First-principles data

r2SCAN run on H_i at the Si3N4/GaN interface for both polarities of GaN, 2.7 Å into the amorphous Si3N4 from interface 1, the Ga face, (0001), of GaN against Si3N4, bonded to 1 N at charge +2, bonded to 1 Si at charge -1 (remark: one site in one model; a metastable level in HSE06; the H stays a proton, with its electrons on the stack's own atoms; its depth differs with its charge; the same calculation in HSE06 missed its lab check) finished: 0/-1 trap level above the GaN valence band edge = 1.99 eV